{"formula": "MgTiO3", "sg": "P4mm, #99", "xc": "SevenNet-l3i5 (machine-learned potential)", "remark": "doubtful: the cell is unstable against strain in DFT", "C11 [GPa]": 158.8, "C12 [GPa]": 25.15, "C13 [GPa]": 32.25, "C33 [GPa]": 77.84, "C44 [GPa]": -96.75}
{"formula": "ordered W0.375Mo0.625N", "sg": "P-6m2, #187", "case": "+1.5% axial strain in the [0001] direction", "xc": "DFT (PBEsol)", "mean atomic volume [Å³ per atom]": 10}
{"formula": "ordered Sb2Se1.5Te1.5", "sg": "Cm, #8", "xc": "PBE+D3(BJ)", "formation energy [eV atom⁻¹]": -0.2}
{"formula": "ZrSSe", "sg": "P-3m1, #164", "observed": "band gap = 1.46 eV (single crystal, n-type, approximate)", "xc": "HSE06 hybrid DFT", "calculated band gap Eg [eV]": 0.9}